Calculated properties

- amorphous indium gallium oxide with an atomic In:Ga ratio of 2:1, In atom (bonded to 6 O; 3.59 Å from the defect) at an O vacancy (charge 0; the missing O was bonded to 2 In and 1 Ga; nearest metals Ga at 1.6 Å, In at 1.9 Å, In at 2.6 Å, Ga at 3.1 Å and In at 3.6 Å): r2SCAN (remark: such values missed their lab check, which had only other elements; a learned potential made the glass) ¹¹⁵In C_Q 280 MHz, ηQ 0.30